Calculated properties

vdW-DF-cx run on SnMgO2 (P21/m) finished: heat of formation = -1.92 eV per atom
DFT-LDA run on CoHgPt2O4 (P2/m) (remark: doubtful: it includes the strain energy of another functional's geometry) finished: heat of formation = -0.70 eV per atom
BLYP+D3(BJ) run on Sb2Te3 (Pnma) (remark: doubtful: it includes the strain energy of another functional's geometry) finished: heat of formation = -0.07 eV per atom [observed: Sb2Te3 (rhombohedral, R-3m): formation enthalpy = -56.5 kJ/mol (298 K)]
LAK run on VTa2CN2 (Amm2) (remark: doubtful: it includes the strain energy of another functional's geometry) finished: heat of formation = -0.93 eV per atom
GGA-PBE run on Fe4Ru8B (Fd-3m) finished: heat of formation = 0.33 eV per atom
PET-OMat-S (machine-learned potential) run on PbFe2 (P63/mmc) finished: heat of formation = 0.57 eV per atom
GGA-PBEsol run on NiCu3 (P-6m2) finished: heat of formation = 0.01 eV per atom
GGA-PBEsol run on Mn2Na2PAs (P4mm), magnetic ordering: ferromagnetic finished: heat of formation = -0.37 eV per atom